First-principles data

According to DFT-r2SCAN, Si4 Ti3 Zr1 in Pm has a DOS within ~0.2 eV of EF of 0.266 states/eV per atom.
According to DFT-PBEsol, Hf2SSe2Te in P3m1 (+2.4% biaxial strain in the (0001) plane) has a DOS within ~0.2 eV of EF of 0.163 states/eV per atom.
According to DFT-r2SCAN, ThSb2 in P4/nmm (+1.5% biaxial strain in the (110) plane, other dimensions held) has a DOS within ~0.2 eV of EF of 0.374 states/eV per atom, a strain energy per atom of 7.664 meV atom⁻¹ and a mean in-plane stress (negative in compression) of 2.609 GPa.
According to DFT-PBE, Co4 Pd1 in Immm has a DOS within ~0.2 eV of EF of 1.115 states/eV per atom, a spin polarization near EF of -73.86 % and a maximum atom-resolved spin moment of 1.780 μB.